First-principles data

## monoclinic HfO2, Ba dopant on a Hf site, ground-state structure at each charge state q
HSE06 results
remark: it may have changed its form; not checked against measurements
E_form(ε_biax = -2%) − E_form(ε_biax = 0), (001) plane, q = -2, E_F = E_V: 851 meV

## CH3CH2C on Al/Sc-terminated Al3Sc(111)
optB88-vdW//rev-vdW-DF2 results
remark: the same calculation in rev-vdW-DF2 missed its lab check
formation energy w.r.t. CH4(g) + H2(g): 2.44 eV

## the reactant complex of the gas-phase reaction HfI4 + Si(OCH3)(OSiH3)3 → Hf(CH3O)I3 + SiI(OSiH3)3, singlet; second reactant: a molecular model of a methoxy group; surface modeled: silica
PBE0-D3(BJ)//ωB97X-D3(BJ) results
remark: not checked against measurements
enthalpy relative to the separated reactants at 298 K: -91.4 kJ mol⁻¹

## PtAl2 (Fm-3m), N migration by the interstitial mechanism, under 1 bar each of NH3 and H2, as if the solution stayed dilute and no compound formed
PBEsol + harmonic transition-state theory on rescaled r2SCAN geometries and vibrations results
remark: not checked against measurements; a lower, broken-up form of the interstitial isn't counted
log10 permeability in atoms/(m·s) at 100 °C: -9.7
log10 permeability in atoms/(m·s) at 400 °C: 5.4
log10 permeability in atoms/(m·s) at 800 °C: 12.6

## hydroxylated α-cristobalite SiO2(101) with 4.9 single silanols per nm², etch step (*O)2SiF2 + HCl(g) + H2O(g) → (*O)SiClF2 + *OH + H2O(g) (HCl breaking the Si-O back bond, with H2O as the proton's relay; once the site has reacted with 1 HF), A = 1.63 nm² per surface cell
r2SCAN+rVV10 results
remark: the saddle covers only a later part of the step; the saddle covers only part of the step
r(Si-Cl) at the TS, bond formed: 2.30 angstrom
O-H distance at the transition state (a bond that the reaction forms, shorter of two): 1.01 Å
O-H distance at the transition state (a bond that the reaction forms, longer of two): 1.76 Å
chlorine-hydrogen distance in the transition-state geometry, for the bond that breaks: 2.02 angstrom
oxygen-hydrogen distance in the transition-state geometry, for the bond that breaks: 1.00 angstrom
silicon-oxygen distance in the transition-state geometry, for the bond that breaks: 1.73 angstrom

## GeSi3 (P-4m2), Mg on Ge's site, an ordered alloy, with the pure elements as reservoirs
r2SCAN with HSE06 band edges results
remark: not checked against measurements
formation energy with the Fermi level at midgap: 2.64 eV
stable charge state q at midgap E_F: -1 e

## an isolated pair of neutral Xe and Ba atoms, lowest electronic state found, relative to the separate atoms
scalar-relativistic LDA results
remark: not checked against measurements
interaction potential at an internuclear distance of 1.4 Å: 91.87 eV
interaction potential at an internuclear distance of 1.5 Å: 67.60 eV
interaction potential at an internuclear distance of 1.6 Å: 49.99 eV
interaction potential at an internuclear distance of 1.8 Å: 26.15 eV
interaction potential at an internuclear distance of 2 Å: 13.64 eV
interaction potential at an internuclear distance of 2.2 Å: 7.052 eV

## alpha-Al2O3, Na dopant on an Al site, ground-state structure at each charge state q
HSEsol results
remark: not checked against measurements
V_rel (q = -2, E_F = VBM): 9.4 Å³
relaxation volume for q = -2, E_F at the CBM: -6.5 Å³
strain derivative of the defect formation energy, dE_f/dε, for biaxial tension in the (001) plane, q = -2, E_F at the VBM: -438 meV/%
strain derivative of the defect formation energy under uniaxial tension along [100], charge state -2, Fermi level at the VBM: -154 meV/%

## O at the (20-21)[1-210] symmetric tilt grain boundary in hcp Ru, one solute atom per 0.72 nm²
PBEsol results
remark: only its sign in r2SCAN was checked against measurements
Δ(2γ_int) per solute atom in the Rice-Wang model, solute in the as-cleaved position (negative = embrittling): -3.01 eV

## CH2CHOH on Cu(111)
rev-vdW-DF2 results
shortest adsorbate-to-substrate C–Cu bond distance: 2.31 angstrom
C–H bond length in the adsorbate: 1.09 angstrom
intramolecular C–C bond length of the adsorbed species: 1.36 angstrom
C–O bond length in the adsorbate: 1.35 angstrom
O–H bond length in the adsorbate: 0.98 angstrom

## CH3CH2I adsorbed on Rh(111)
r2SCAN+rVV10//rev-vdW-DF2 results
remark: the same calculation in rev-vdW-DF2 missed its lab check; the slab's lower magnetic state isn't used
surface binding energy of the adsorbate, E_b (negative if bound): -1.57 eV
E_form (ref. CH4(g), HI(g), H2(g)): -0.18 eV

## Si(100)-(2×1) with two H atoms per dimer, one at each end, surface Si atom (bonded to 3 Si, and to Si of the adsorbate; 1.1 Å below the adsorbate-free surface's top heavy atom) beside reacted SiCl2 (inserted into a surface Si-Si bond), surface coverage 0.85 nm⁻²
PBEsol ΔSCF on r2SCAN+rVV10 geometries results
remark: its lab check passed, but had no case like this; other products may be lower
silicon 2p3/2 ionisation energy referred to the adsorbate-free surface's vacuum level after calibration against a single measured line: 104.00 eV
Si 2p3/2 core-level shift with respect to the substrate line: 0.01 eV